At the PBE+D3 level, a 2D sheet of Bi₂InSbTe₆ in No. 6 (thickness 1 layer) (remark: doubtful) shows an ionization potential of 5.20 eV.